compound	space group	system	functional	remark	top zone-centre optical mode [cm-1]
NaLiTa2S4	P-3m1	-	rVV10	without LO-TO splitting	412
Ga7P5As2	I-4m2	-	MACE-MPA-0+D3(BJ) (machine-learned potential)	without LO-TO splitting	369
CsScH2P2O8	P21/c	+4.5% strain applied along the [100] axis	DFT-PBEsol	without LO-TO splitting	3386
Nb3W2	I4/mmm	-	PET-MAD-S 1.6 (machine-learned potential)	without LO-TO splitting	207